monoclinic Cr3Se4 (C2/m), (20-1) surface, Se-terminated, with Cr beneath by DFT-r2SCAN -> work function 4.74 eV
HgCdSeS (R3m), Pm on Hg's site by r2SCAN+rVV10 with HSE06 band edges (remark: 4f levels left out) -> transition level above valence band (+1/0) 0.69 eV, transition level below conduction band (+1/0) 0.01 eV
Cu2MgSnTe4 (I-4), (110) surface, terminated by a half layer of Te, with Te and CuSn beneath, from the bulk band edges by DFT-HSE06 -> ionization energy 5.25 eV
Y6SeO12 (R-3), hydrogen interstitial (H_i), in equilibrium with the phases into which the crystal would decompose by r2SCAN with HSE06 band edges -> formation energy with Fermi level in mid gap 1.03 eV
MnGeCl4 (C2/m) by r2SCAN+U+rVV10 -> layer thickness between outermost nuclei 2.90 Å, layer spacing in the crystal 5.80 Å, shortest contact between layers 3.68 Å
KBaYSi2O7 (P21/c), vacant potassium site (VK) by r2SCAN with HSE06 band edges (remark: further charges may be stable) -> transition level above valence band (0/-1) 1.39 eV, transition level below conduction band (0/-1) 5.10 eV
θ-aluminum oxide, hydrogen-hydrogen pair (H_i–H_i) by DFT-HSE06 -> metastable transition level above valence band (+2/+1) 5.01 eV, metastable transition level below conduction band (+2/+1) 1.56 eV, metastable transition level above valence band (+1/0) 1.90 eV, metastable transition level below conduction band (+1/0) 4.67 eV, metastable transition level above valence band (0/-1) 6.54 eV, metastable transition level below conduction band (0/-1) 0.03 eV
α-yttrium pyrosilicate (P-1), (01-1) surface, O-terminated, with YO beneath, from the bulk band edges by DFT-r2SCAN -> ionization energy 6.75 eV